Within PET-OMAD-S (machine-learned potential), a neutral Au monovacancy (site 3 of 7) in orthorhombic Au12In3Bi [Amm2] (relative to the pure elements, supercell of 32 atoms) is found to have an E_f of 0.32 eV.
Within MACE-MPA-0 (machine-learned potential), a neutral Si monovacancy (site 2 of 3) in orthorhombic Ge3Si3C2 [Pmm2] (relative to the pure elements, supercell of 32 atoms) (remark: doubtful: it relaxed to a cell whose proportions differ from the given one's by over 8%) is found to have an E_f of -0.08 eV.
Neutral antisite Rh on the Zn sublattice in tetragonal RhZn2Ga [P4/mmm] (relative to the pure elements, supercell of 32 atoms) was studied in DFT (r2SCAN), where its E_f equals -1.23 eV.
A neutral native In interstitial in tetragonal Ca5In [P4/mmm] (24-atom simulation cell, Ca-rich chemical potentials) was studied in hybrid DFT (HSE06) (remark: doubtful: it includes the strain energy of another functional's geometry), where its E_f equals 1.24 eV.
Within MS0, a neutral Zn vacancy (next to 4 S) in Cd3ZnS3Te [P1] (32-atom cell, from the pure elements) (remark: doubtful: it includes the strain energy of another functional's geometry) is found to have an E_f of 3.61 eV.
A neutral H interstitial in In3GaN2As2 [Cm] (48-atom cell, from the pure elements) was studied in optB88-vdW (remark: doubtful: it includes the strain energy of another functional's geometry), where its E_f equals 0.37 eV.
A neutral Si monovacancy (site 5 of 15) in trigonal SnSi15 [P3m1] (64-atom simulation cell, Si-rich chemical potentials) was studied in MACE-MPA-0 (machine-learned potential) (remark: doubtful: the cell, or its vacuum, may be too small for this result), where its E_f equals 2.89 eV.
A neutral Sb monovacancy (site 5 of 8) in monoclinic In5Al3Sb8 [Pm] (relative to the pure elements, supercell of 32 atoms) was studied in DFT (LDA) (remark: doubtful: it includes the strain energy of another functional's geometry), where its E_f equals 2.53 eV.
Within DFT-PBEsol, a neutral Ti monovacancy in rhombohedral TiTa5C3 [R3] (relative to the pure elements, supercell of 36 atoms) is found to have an E_f of 5.58 eV.
Neutral antisite Cd on the Te sublattice (site 2 of 4) in rhombohedral Cd2STe [R3m] (relative to the pure elements, supercell of 48 atoms) was studied in DFT (LDA) (remark: doubtful: it includes the strain energy of another functional's geometry), where its E_f equals 2.80 eV.
A neutral H interstitial defect in trigonal Sc6RuP2 [P31m] (relative to the pure elements, supercell of 27 atoms) was studied in BEEF-vdW (remark: doubtful: it includes the strain energy of another functional's geometry), where its E_f equals -0.48 eV.
Within DFT-PBEsol, a neutral Te interstitial in BeZnSeTe [Pmm2] (32-atom cell, from the pure elements) is found to have an E_f of 2.65 eV.